A neutral Pd vacancy (site 1 of 2) in PtPd$_{3}$ in I4/mmm, No. 139 (32-atom supercell, Pd-rich conditions) was studied in DFT-PBEsol, where its formation energy equals 1.46 eV.

A neutral Te interstitial in K$_{2}$Cd$_{2}$STe$_{2}$ in C2/m, No. 12 (28-atom supercell, elemental reference states) was studied in DFT-r2SCAN, where its formation energy equals 0.99 eV.

A neutral Ga vacancy (5-fold site) in BaIrPtGa$_{2}$ in P4/nmm, No. 129 (30-atom supercell, elemental reference states) was studied in DFT-r2SCAN, where its formation energy equals 2.82 eV.

Within DFT-r2SCAN, a neutral Al vacancy (site 3 of 3) in MgLa2Zn3Al4 in P-4m2 (30-atom cell, from the pure elements) is found to have a formation energy of 1.01 eV.

A neutral S vacancy (next to 3 Cd and 1 Mg) in ordered Mg$_{0.4}$Cd$_{0.6}$S in Imm2, No. 44 (30-atom supercell, elemental reference states) was studied in r2SCAN+D3(BJ), where its formation energy equals 3.35 eV.

Within DFT (LDA), a neutral Ga vacancy (site 4 of 7) in Ga$_{7}$AlTeSe$_{7}$ in P3m1, No. 156 (48-atom supercell, elemental reference states) (remark: doubtful: it includes the strain energy of another functional's geometry) is found to have a formation energy of 2.64 eV.

A neutral Se vacancy (site 2 of 4) in Pb$_{7}$SnSe$_{8}$ in P$\bar{1}$, No. 2 (32-atom supercell, elemental reference states) was studied in DFT-HSE06 (remark: doubtful: it includes the strain energy of another functional's geometry), where its formation energy equals 2.43 eV.

A neutral C vacancy (site 2 of 3) in Zr4NbC5 in R-3m (30-atom cell, from the pure elements) was studied in DFT-r2SCAN, where its formation energy equals 1.20 eV.

Within DFT-PBEsol, the neutral C interstitial in Ca$_{2}$HfPt$_{4}$Ga$_{3}$ in P$\bar{4}$m2, No. 115 (30-atom supercell, elemental reference states) is found to have a formation energy of 1.29 eV.

A neutral S vacancy (site 4 of 8) in TaWV$_{2}$S$_{8}$ in P3m1, No. 156 (36-atom supercell, elemental reference states) was studied in rev-vdW-DF2, where its formation energy equals 3.52 eV.

A neutral As interstitial in CsZnAs in P-6m2 (36-atom cell, from the pure elements) was studied in AM05 (remark: doubtful: it includes the strain energy of another functional's geometry), where its formation energy equals 1.05 eV.

Within r2SCAN+SOC, a neutral Ir vacancy (site 3 of 4) in ZrTa$_{2}$Ir$_{9}$ in P4/mmm, No. 123 (24-atom supercell, elemental reference states) is found to have a formation energy of 3.42 eV.

Within r2SCAN+rVV10, a neutral Si antisite on the B site in LaMn$_{2}$BSi$_{2}$ in P4/mmm, No. 123 (24-atom supercell, elemental reference states) (remark: doubtful) is found to have a formation energy of 1.38 eV.

Within DFT-PBEsol, a neutral Cr vacancy in Hf$_{2}$CrIn in P4/mmm, No. 123 (32-atom supercell, elemental reference states) is found to have a formation energy of 1.07 eV.

A neutral Ga vacancy (site 3 of 4) in CuGa$_{5}$Te$_{8}$ in C2, No. 5 (42-atom supercell, elemental reference states) was studied in DFT-r2SCAN (remark: doubtful), where its formation energy equals 2.06 eV.

Within DFT-PBEsol, a neutral Ir vacancy in ZrIrIn$_{5}$ in P4/mmm, No. 123 (28-atom supercell, elemental reference states) is found to have a formation energy of 0.96 eV.